Simulation summary

Hf2Zr2C3 in C2/c
functional: r2SCAN meta-GGA
300 K resistivity of 8-nm-wide square nanowires calculated with the r²SCAN functional: 41.8 μΩ·cm

orthorhombic MgPd2 in Pnma, no. 62
functional: r2SCAN meta-GGA
300 K resistivity of 8-nm-wide square nanowires calculated with the r²SCAN functional: 14.7 μΩ·cm